PBE0-D3(BJ)//ωB97X-D3(BJ) run on electron-attachment-induced fragmentation of vapor-phase SbFBr into SbBr⁻ and neutral F (remark: not checked against measurements) finished: thermochemical threshold energy at 0 K = 2.66 eV
DD-r²SCAN run on β-Si3N4 (P63/m), interstitial Ti, net spin 1 μB at charge -1 and 0 μB at charge -2 (remark: one charge is never the lowest (negative U); a lower electronic state was found; such values missed their lab check) finished: relaxation energy (charge -1, from the geometry of charge -2) = 1.25 eV, Huang Rhys factor (charge -1, from the geometry of charge -2) = 26, effective phonon energy (charge -1, along the -1/-2 configuration coordinate) = 42 meV, relaxation energy (charge -2, from the geometry of charge -1) = 1.13 eV, Huang Rhys factor (charge -2, from the geometry of charge -1) = 21, effective phonon energy (charge -2, along the -1/-2 configuration coordinate) = 46 meV
r2SCAN run on amorphous InGaZnO4 of low density (4.75 g/cm³), O atom (bonded to 3 In and 1 Ga; to 3 In without the defect; 2.45 Å from the defect) at an O vacancy (charge +2; the missing O was bonded to 1 In, 1 Ga and 1 Zn; nearest metals Ga at 2.1 Å, In at 2.5 Å, Zn at 2.5 Å, In at 3.3 Å and Ga at 3.4 Å) (remark: such values missed their lab check; a learned potential made the glass) finished: quadrupole coupling C_Q of ¹⁷O = 2.21 MHz, field-gradient asymmetry η = 0.66
transition-state theory on HSE06-D3(BJ)//r²SCAN+rVV10 run on amorphous HfO2 with 6.7×10¹⁴ OH/cm², reaction O-H* + Ru(EtCp)2 → O-Ru(EtCp)* + EtCpH (Ru(EtCp)2 = bis(ethylcyclopentadienyl)ruthenium) at a full inhibitor layer of ethanol (bound by EtOH + OH* → C2H5O* + H2O; 5.9 per nm²), less one molecule per cell,, 1.19 nm² cell, gas at 10 Pa (remark: not checked against measurements; an unconfirmed saddle; one patch of a glass that a learned potential made; with estimated vibrations) finished: log10 of the net rate per site in s⁻¹, ignoring competing reactions (150 °C) = -27.0, log10 of the net rate per site in s⁻¹, ignoring competing reactions (250 °C) = -22.0, log10 of the net rate per site in s⁻¹, ignoring competing reactions (350 °C) = -18.7
r²SCAN+rVV10 run on GaN (wurtzite), Fe content 8.33% of cation sites, stress-free, one quasi-random Ga44Fe4N48 cell (remark: not checked against measurements) finished: lattice constant a = 3.181 Å, lattice constant c = 5.178 Å
r2SCAN run on alpha-Al2O3 (R-3c), Sb on Al's site, in its lowest form at each charge (remark: the supercell may bias an open shell's anisotropy; not checked against measurements) finished: lowest principal value of the elastic dipole (positive if it expands the crystal) (charge -1, Fermi level at the valence band top) = 16.1 eV, middle principal value of the elastic dipole (positive if it expands the crystal) (charge -1, Fermi level at the valence band top) = 36.6 eV, highest principal value of the elastic dipole (positive if it expands the crystal) (charge -1, Fermi level at the valence band top) = 36.6 eV
r2SCAN run on non-crystalline In-Ga oxide of metal composition In:Ga = 2:1, 48 In atoms, defect-free, quenched sample 2 (remark: not checked against measurements; a learned potential made the glass) finished: standard deviation over atoms of the initial-state In 1s shift = 0.31 eV, lowest initial-state In 1s binding-energy shift (relative to their mean) = -0.58 eV, highest initial-state In 1s binding-energy shift (relative to their mean) = 0.57 eV
rev-vdW-DF2 run on CHC adlayer on Si-terminated MnP-type RhSi(011) (b < a < c), 1.58 nm² cell (remark: not checked against measurements; the surface itself rearranges) finished: mean formation energy per adsorbate (6.3 per nm², against CH4(g) and H2(g)) = 3.76 eV, mean formation energy per adsorbate (10.7 per nm², against CH4(g) and H2(g)) = 4.02 eV
rev-vdW-DF2 run on the reaction Ru(EtCp)2(g) + 14 HCOOH(g) → Ru(s) + 28 CO(g) + 23 H2(g) (remark: this method missed its lab check, putting depositions too far uphill) finished: electronic reaction energy = 35.38 eV, reaction free energy with each gas at 1 bar (200 °C) = 5.43 eV, reaction free energy with each gas at 1 bar (300 °C) = 0.44 eV, reaction free energy with each gas at 1 bar (400 °C) = -4.58 eV
r²SCAN+rVV10 run on bare TiN(100), reaction AlMe3 → C3H8Al* + H* (by C-H scission, with the H going to the surface's N; AlMe3 = trimethylaluminium), 1.16 nm² cell finished: H-N distance at the transition state (a bond that the reaction forms) = 1.17 Å, C-H distance at the transition state (a bond that the reaction breaks) = 1.71 Å, lower bound on the transition state's imaginary frequency = 562 cm-1
HSE06 run on O-site vacancy in 1:1 Ga:Zn amorphous oxide (cation atomic ratio), mean over 5 sites with 1 Ga + 3 Zn around the O site, Fermi level at the conduction band minimum, against ½O2 (remark: a learned potential made the glass; not checked against measurements) finished: formation energy (charge +2) = 4.87 eV
rev-vdW-DF2//r²SCAN+rVV10 run on Si(100)-(2×1), with one OH and one H on each dimer, and every OH on the same side of the row, reaction aniline → NHPh* + H* (by N-H scission, opening one of the surface's Si-Si bonds), 1.18 nm² cell (remark: not checked against measurements) finished: reaction energy (from the separated reactants to the adsorbed products, with the surface annealed) = -0.73 eV